Calculated properties

1. non-crystalline Si0.56Al0.23Mg0.21O1.68: r²SCAN+rVV10 (remark: a learned potential made the glass) electronic dielectric constant 2.42, static dielectric constant 6.01
2. non-crystalline Ta0.51Si0.19Al0.15Ti0.15O2.18: r²SCAN+rVV10 (remark: a learned potential made the glass) electronic dielectric constant 3.73, static dielectric constant 13.8
3. non-crystalline SiBCH (atomic ratio Si:B:C:H = 12:10:46:32, ρ = 2.359 g/cm³): r²SCAN+rVV10 (remark: a learned potential made the glass) electronic dielectric constant 6.90, static dielectric constant 9.42
4. amorphous Ta44Si37Hf19 oxide: r²SCAN+rVV10 (remark: a learned potential made the glass) electronic dielectric constant 3.43, static dielectric constant 11.4
5. non-crystalline tin indium zinc oxide (In/(Sn+In+Zn) = 0.21, Zn/(Sn+In+Zn) = 0.14): r²SCAN+rVV10 (remark: a learned potential made the glass) electronic dielectric constant 4.34, static dielectric constant 14.4
6. non-crystalline silicon-nitrogen (54 at.% Si and 46 at.% N, ρ = 2.782 g/cm³): r²SCAN+rVV10 (remark: a learned potential made the glass) electronic dielectric constant 6.97, static dielectric constant 11.4
7. amorphous In79Sn13Ga8 oxide: r²SCAN+rVV10 (remark: a learned potential made the glass) electronic dielectric constant 4.46, static dielectric constant 16.3
8. non-crystalline Si0.65La0.35O1.82: r²SCAN+rVV10 (remark: a learned potential made the glass) electronic dielectric constant 2.98, static dielectric constant 10.4